Calculated properties

TPSS run on tetragonal zirconium(IV) oxide, (100)-oriented surface, 7.2 Å film (remark: doubtful: it includes the strain energy of another functional's geometry) finished: surface energy = 1.02 J/m^2 [experiment: ZrO2 (tetragonal, P42/nmc): mean surface energy = 0.9 J/m² (powder, nanostructure, surface enthalpy, nanocrystalline, area from XRD crystallite size, oxide melt solution calorimetry)]
MACE-MPA-0 (machine-learned potential) run on B2 AlRu, (110)-oriented surface, 4.2 Å film finished: surface energy = 2.31 J/m^2
revTPSS run on ordered AlP0.5As0.5 (space group R3m, #160), (11-20)-oriented surface, 5.9 Å film (remark: doubtful: it includes the strain energy of another functional's geometry) finished: surface energy = 0.88 J/m^2
PBE run on PtAl2 (space group I4/mcm), (100) surface, 9.1 Å film finished: surface energy = 1.36 J/m^2
PBE run on MoGeSi (space group I4mm, #107), (100)-oriented surface, 6.6 Å film finished: surface energy = 2.24 J/m^2
LDA run on ditantalum silicide (Ta2Si) (space group I4/mcm, #140), (101)-oriented surface, 7.7 Å film finished: surface energy = 2.95 J/m^2
PBEsol run on Li2ScInO4 (space group I-4m2, #119), (100)-oriented surface, 8.5 Å film finished: surface energy = 0.86 J/m^2
PET-OMat-S+D3(BJ) (machine-learned potential) run on ordered In0.5Ga0.5Sb0.5As0.5 (space group R3m, #160), (11-20)-oriented surface, 8.6 Å film finished: surface energy = 0.65 J/m^2
MACE-MPA-0 (machine-learned potential) run on MgSn2O5 (space group Cmcm, #63), (001)-oriented surface, 10.2 Å film finished: surface energy = 1.53 J/m^2
PBEsol run on Ti2NbN3 (space group I4/mmm), (001) surface, 19.2 Å film finished: surface energy = 1.55 J/m^2
r2SCAN run on W2Mo (space group Cmmm, #65), (010)-oriented surface, 9.5 Å film (remark: doubtful: it includes the strain energy of another functional's geometry) finished: surface energy = 3.94 J/m^2
MACE-MPA-0 (machine-learned potential) run on MgSn2O3 (space group P21/m, #11), (010)-oriented surface, 6.0 Å film finished: surface energy = 0.53 J/m^2
PBEsol run on Nb2WMo2 (space group C2/m, #12), (110)-oriented surface, 4.2 Å film finished: surface energy = 3.07 J/m^2
MACE-MPA-0 (machine-learned potential) run on ordered AlAs0.5Sb0.5 (space group R3m, #160), (11-20)-oriented surface, 10.6 Å film finished: surface energy = 0.53 J/m^2
r2SCAN run on Zr2Ga (space group I4/mcm, #140), (101)-oriented surface, 4.2 Å film (remark: doubtful: it includes the strain energy of another functional's geometry) finished: surface energy = 1.80 J/m^2
SevenNet-l3i5 (machine-learned potential) run on CuAuSn (space group I4/mmm), (001) surface, 19.2 Å film finished: surface energy = 0.48 J/m^2